Computed values

amorphous TiO2 surface bearing 4.1 OH groups per nm², reaction C5H7O2* + H2O → Hacac + OH* at a full inhibitor layer of acetylacetone (enol) (bound by Hacac + OH* → C5H7O2* + H2O; 2.0 per nm²), 1.46 nm² surface unit cell
functional: r²SCAN+rVV10
remark: this method missed its lab check on layers' densities and losses; one patch of a glass that a learned potential made
reaction barrier from the adsorbed state: 0.69 eV
TS energy relative to separated reactants: 0.01 eV
E(adsorbed products) − E(separated reactants): -0.05 eV
ΔE_rxn (separated reactants → separated products): 0.82 eV
desorption energy of the gaseous by-product: 0.87 eV

Si44O66 model of amorphous SiOₓ with x = 1.5, reaction Si-O + H2O → Si-OH + H-O of one molecule with one Si-O bond, reaction at the bond whose TS lies lowest of those examined
functional: rev-vdW-DF2 on r²SCAN+rVV10 geometries
remark: barely checked against measurements; the glass is a bond-switching model; probably about 0.2 eV too low, to judge by coupled cluster on molecules
reaction barrier measured from the molecule's most stable state beside the bond: 0.75 eV

hydroxylated α-cristobalite SiO2(101) with 4.9 single silanols per nm², reaction O-H* + HfCp2Me2 → O-Hf(C5H5)2Me* + CH4 (first ligand exchange), surface cell area 1.63 nm²
functional: HSE06-D3(BJ)//r²SCAN+rVV10
remark: r2SCAN+rVV10 missed its lab check on barriers
energy barrier measured from the adsorbed state: 0.38 eV
transition state energy with respect to the isolated reactants: -0.43 eV
energy barrier of the reverse surface reaction, from adsorbed products: 2.38 eV
energetic span δE, max(E_j − E_i) with state j after state i, desorption included: 0.38 eV

bare Mo(110) surface, reaction OH* → O* + H* (ligand's decomposition on a metal; following H2O → OH* + H), surface cell area 1.12 nm²
functional: RPBE//r²SCAN+rVV10
forward activation energy: 0.65 eV
reverse activation energy: 1.68 eV

m-HfO2(-111) chlorinated to 9.2 Cl per nm², ligand transfer Cl* + Hacac → acac* + HCl, which hands acac to a top Hf atom (originally bonded to 4 O and 3 Cl), surface unit cell of 1.31 nm²
functional: rev-vdW-DF2//r²SCAN+rVV10
remark: r2SCAN+rVV10 missed its lab check on barriers; a higher saddle may lie on the way; a lower path may exist; includes the strain of a crowded layer
energy barrier from the adsorbed state: 1.26 eV
TS energy relative to separated reactants: 0.79 eV
highest overall barrier between any state and a later state, with the desorption step counted: 1.26 eV

bare Si(001)-2×1 surface, reaction AsH3(g) → AsH2* + H* (dissociative adsorption; AsH2 goes to the Si atom and H to the Sn atom) at the two atoms of one dimer (bare Si and bare Sn), surface cell area 2.36 nm²
functional: HSE06-D3(BJ)//r²SCAN+rVV10
remark: r2SCAN+rVV10 missed its lab check on barriers; a lower path may exist
energy barrier measured from the adsorbed state: 1.07 eV
transition state energy with respect to the isolated reactants: -0.25 eV
reverse activation energy: 1.58 eV

amorphous Si3N4 surface with 4.3 NH2 and 4.3 NH groups per nm² after MoF6 reacts with N-H* to form N-MoF5* and release HF, reaction MoF5* + H2 → MoHF4* + HF, 1.16 nm² surface unit cell
functional: rev-vdW-DF2//r²SCAN+rVV10
remark: not checked against measurements; its edge-sharing tetrahedra may be unusually reactive; one patch of a glass that a learned potential made; the precursor's own reaction is doubtful; the saddle may be that of another motion; the slab has a lower form
reaction barrier from the adsorbed state: 0.95 eV
TS energy relative to separated reactants: 0.86 eV

OH-terminated wz-CoO(0001), 5.7 bridge-bonded OH per nm², a model for cobalt's native oxide, reaction O-H* + Ru(EtCp)2 → O-Ru(EtCp)* + EtCpH (Ru(EtCp)2 = bis(ethylcyclopentadienyl)ruthenium), 1.40 nm² surface unit cell
functional: optB88-vdW//r²SCAN+rVV10
remark: r2SCAN+rVV10 missed its lab check on barriers; this method nearly closes the oxide's gap
reaction barrier from the adsorbed state: 1.74 eV
TS energy relative to separated reactants: 0.63 eV

Si(100)-(2×1):H with one H on each dimer atom, etch step (*Si)2(*SiH)SiF + HCl(g) → (*Si)(*SiH)SiClF + *SiH (HCl breaking the Si-Si back bond), surface unit cell of 1.18 nm²
functional: ωB97M-V//r²SCAN+rVV10
remark: r2SCAN+rVV10 missed its lab check on barriers
energy barrier from the adsorbed state: 1.53 eV
TS energy relative to separated reactants: 1.24 eV
reverse activation energy: 1.75 eV
overall barrier (largest rise from any state to a later one): 1.53 eV

F-terminated amorphous Al2O3 (7.2 F nm⁻²), reaction F* + SiMe3(NMe2) → NMe2* + SiMe3F (SiMe3(NMe2) = (dimethylamino)trimethylsilane), 1.11 nm² surface unit cell
functional: HSE06-D3(BJ)//r²SCAN+rVV10
remark: r2SCAN+rVV10 missed its lab check on barriers; one patch of a glass that a learned potential made; other bonds change too; the slab has a lower form
reaction barrier from the adsorbed state: 1.88 eV
TS energy relative to separated reactants: -0.03 eV

bare Cu(111) surface, reaction SiH4 → SiH3* + H* (dissociative adsorption), surface cell area 0.88 nm²
functional: r²SCAN+rVV10
remark: this method missed its lab check on barriers
energy barrier measured from the adsorbed state: 0.01 eV
transition state energy with respect to the isolated reactants: -0.59 eV
reverse activation energy: 0.52 eV
overall energy barrier (largest rise from any state to a later one): 0.01 eV

TiN(111) with a full monolayer of O at the next-layer N lattice sites and 1/3 ML H bonded to O, reaction RuCp2 → C10H9Ru* + H* (by C-H scission; RuCp2 = bis(cyclopentadienyl)ruthenium), 0.93 nm² surface unit cell
functional: optB88-vdW//r²SCAN+rVV10
remark: r2SCAN+rVV10 missed its lab check on barriers; a structure isn't fully relaxed
reaction barrier from the adsorbed state: 3.48 eV
TS energy relative to separated reactants: 2.46 eV

Rh(111) with 4.0 F per nm² on its terrace, etch step *RhF + *F → RhF2(g) (the Rh is an adatom, and takes F from the terrace), 0.99 nm² cell
functional: RPBE//r²SCAN+rVV10
remark: not checked against measurements; its electronic state is in doubt; r2SCAN+rVV10's magnetism here may be an artefact; the saddle may be that of another motion
barrier height: 0.13 eV
transition-state energy relative to the adsorbed products: 0.32 eV

otherwise H-terminated Ge(001)-(2×1), reaction AsH3(g) → AsH2* + H* (dissociative adsorption) at the two atoms of one dimer (bare Ge and bare Ge), surface cell area 2.56 nm²
functional: r²SCAN+rVV10
remark: this method missed its lab check on barriers
energy barrier measured from the adsorbed state: 0.62 eV
transition state energy with respect to the isolated reactants: -0.12 eV
reverse activation energy: 1.80 eV

H-capped In0.5Ga0.5P(001)-2×2, reaction In(CH3)3(g) + H* → In(CH3)2* + CH4(g) (exchange with a surface group; the molecule's C atom bonds to the surface group's H atom, and the rest of the molecule stays on the surface) at a surface P atom, one H per dimer, 1.28 nm² cell
functional: r²SCAN+rVV10
remark: not checked against measurements; one random arrangement of the alloy
energy barrier measured from the adsorbed state: 0.81 eV
transition state energy with respect to the isolated reactants: -0.23 eV
energy barrier of the reverse surface reaction, from adsorbed products: 1.31 eV
energetic span δE, max(E_j − E_i) with state j after state i, desorption included: 0.81 eV

a-Si:H (10% H, H12Si108 cell), reaction Si-H + HF → Si-F + H2 of one molecule with one Si-H bond, at one 1.49 Å bond picked for a low transition state, with the attacked Si bonded to H at 1.49, H at 1.49, Si at 2.30 and Si at 2.30 Å, and the leaving H to Si at 1.49 Å, the 1st of 2 such
functional: rev-vdW-DF2 on r²SCAN+rVV10 geometries
remark: barely checked against measurements; a learned potential made the glass; other bonds change too; probably about 0.2 eV too low, to judge by coupled cluster on molecules; the highest of 2 saddles
reaction barrier measured from the molecule's most stable state beside the bond: 1.34 eV

4H-SiC(000-1) with H on all other sites, reaction CH3* → CH2* + H* (decomposition of an adsorbed fragment; the group's H moves to a surface C atom that is two bonds from its site) at two neighbouring top atoms (C-CH3 and bare C), surface cell area 0.98 nm²
functional: RPBE//r²SCAN+rVV10
remark: r2SCAN+rVV10 missed its lab check on barriers
forward activation energy: 1.26 eV
reverse activation energy: 1.39 eV

clean AlN(10-10) surface, etch step CHF3(g) → CF2 (near the surface, with no covalent bond to it) + F (on 1 Al) + H (on 1 N) (CHF3 breaking its C-F bond), 0.93 nm² supercell
functional: r²SCAN+rVV10
remark: not checked against measurements
activation energy E_a with respect to the adsorbed reactant state: 0.40 eV
barrier height relative to the separated reactants: -0.42 eV
reverse activation energy: 0.88 eV

bare Ir(111) surface, reaction HfCl4 → HfCl3* + Cl* (dissociative adsorption), surface cell area 1.02 nm²
functional: RPBE//r²SCAN+rVV10
remark: r2SCAN+rVV10 missed its lab check on barriers; the saddle may be that of another motion
energy barrier measured from the adsorbed state: 0.47 eV
transition state energy with respect to the isolated reactants: 0.56 eV
reverse activation energy: 0.29 eV
overall energy barrier (largest rise from any state to a later one): 0.56 eV

a-SiO2 (1 OH per 6 Si, Si36O75H6 supercell), reaction Si-O + HCl → Si-Cl + H-O of one molecule with one Si-O bond, reaction at the bond whose TS lies lowest of those examined
functional: rev-vdW-DF2 on r²SCAN+rVV10 geometries
remark: barely checked against measurements; the glass is a bond-switching model; probably about 0.2 eV too low, to judge by coupled cluster on molecules; a higher saddle may lie on the way
reaction barrier measured from the molecule's most stable state beside the bond: 1.05 eV

fluorinated wz-ZnO(10-10), 11.9 F nm⁻², ligand transfer F* + SiHCl(CH3)2 → Cl* + SiHF(CH3)2, which hands Cl to a top Zn atom (originally bonded to 4 F and 1 O), surface unit cell of 1.34 nm²
functional: rev-vdW-DF2//r²SCAN+rVV10
remark: r2SCAN+rVV10 missed its lab check on barriers; a lower path may exist; the surface is metastable, as it has a lower form
energy barrier from the adsorbed state: 0.52 eV
TS energy relative to separated reactants: 0.09 eV
transition-state energy relative to the adsorbed products: 0.89 eV
highest overall barrier between any state and a later state, with the desorption step counted: 0.52 eV

otherwise clean Si0.5Ge0.5(001)-2×1, strained to the lattice of Si (−2.0%), reaction H* + H* → H2(g) (recombinative desorption) at the two atoms of one dimer (Si-H and Si-H), 2.36 nm² cell
functional: HSE06-D3(BJ)//r²SCAN+rVV10
remark: r2SCAN+rVV10 missed its lab check on barriers; one random arrangement of the alloy
forward activation energy: 2.42 eV
energy barrier of the reverse surface reaction, from adsorbed products: 0.57 eV

amorphous porous organosilicate (SiCOH) with a 2:3 molar ratio of methyl groups to silicon (Si27C18O45H54 structural model), reaction Si-O + H2O → Si-OH + H-O of one molecule with one Si-O bond, reaction at the bond whose TS lies lowest of those examined
functional: r²SCAN+rVV10
remark: barely checked against measurements; the glass is a bond-switching model; probably about 0.2 eV too low, to judge by coupled cluster on molecules
reaction barrier measured from the molecule's most stable state beside the bond: 1.35 eV

bare W(110) surface, reaction Mo(PhEt)2 → C16H19Mo* + H* (by C-H scission; Mo(PhEt)2 = bis(ethylbenzene)molybdenum) at a full inhibitor layer of 3-hexyne (bound by hexyne → C6H9* + ½ H2; 3.4 per nm²), 1.48 nm² surface unit cell
functional: optB88-vdW//r²SCAN+rVV10
remark: not checked against measurements
reaction barrier from the adsorbed state: 2.21 eV

amorphous InGaZnO4 with 6.9 OH per nm², reaction O-H* + O-Ta(NMe2)4* → (O)2Ta(NMe2)3* + HNMe2 (later ligand exchange; following O-H* + Ta(NMe2)5 → O-Ta(NMe2)4* + HNMe2; the grafted Ta is bonded to two O of the surface), 1.16 nm² cell
functional: ωB97M-V//r²SCAN+rVV10
remark: r2SCAN+rVV10 missed its lab check on barriers; a higher saddle may lie on the way; one patch of a glass that a learned potential made
forward activation energy: 1.15 eV
energy barrier of the reverse surface reaction, from adsorbed products: 0.42 eV
energetic span δE, max(E_j − E_i) with state j after state i, desorption included: 1.74 eV

La2Si2O7 in non-crystalline form, reaction La-O + H2O → La-OH + H-O of one molecule with one La-O bond, one bond selected for low E_TS, r = 2.16 Å, CN(attacked La) = 6 O, CN(leaving O) = 3 La, θ(La–O–La) = 127° and 138° relative to the bond
functional: r²SCAN on r²SCAN+rVV10 geometries
remark: barely checked against measurements; a learned potential made the glass; other bonds change too; probably about 0.2 eV too low, to judge by coupled cluster on molecules; the search is unsure in glasses with a metal; the attacked bond doesn't fully break; a higher saddle may lie on the way
reaction barrier measured from the molecule's most stable state beside the bond: 0.63 eV

CH2-bridged OSG (SiCOH) with CH2 at 25% of the bridging sites (modeled as Si32C16O48H32), reaction Si-O + H2 → Si-H + H-O of one molecule with one Si-O bond, reaction at the bond whose TS lies lowest of those examined
functional: PBE0-D3(BJ) on r²SCAN+rVV10 geometries
remark: barely checked against measurements; the glass is a bond-switching model; probably about 0.2 eV too low, to judge by coupled cluster on molecules
reaction barrier measured from the molecule's most stable state beside the bond: 2.27 eV

hydroxylated monoclinic ZrO2(-111), with 4.5 bridging OH per nm², carrying the product of O-H* + Ru(EtCp)2 → O-Ru(EtCp)* + EtCpH, reaction Ru(EtCp)* + H2 → RuH(EtCp)* + H* (with that H on an atom that held the fragment), 1.33 nm² surface unit cell
functional: ωB97M-V//r²SCAN+rVV10
remark: not checked against measurements; the precursor's own reaction is doubtful
reaction barrier from the adsorbed state: 0.63 eV
TS energy relative to separated reactants: 0.41 eV
E(adsorbed products) − E(separated reactants): 0.02 eV